{"formula": "the gas-phase reaction SiCl(CH3)3 + SiF(OH)(OSiH3)2 → Si(CH3)3(OSiF(OSiH3)2) + HCl", "case": "second reactant: a molecular model of a silanol beside a fluoride; surface modeled: silica", "xc": "transition-state theory with Eckart tunneling on PBE0-D3(BJ)//ωB97X-D3(BJ)", "remark": "not checked against measurements", "log10 k at 100 °C (high-pressure limit, k in cm³ molecule⁻¹ s⁻¹)": -31.7, "log10 k at 200 °C (high-pressure limit, k in cm³ molecule⁻¹ s⁻¹)": -28.6, "log10 k at 300 °C (high-pressure limit, k in cm³ molecule⁻¹ s⁻¹)": -26.5, "log10 k at 400 °C (high-pressure limit, k in cm³ molecule⁻¹ s⁻¹)": -25.0}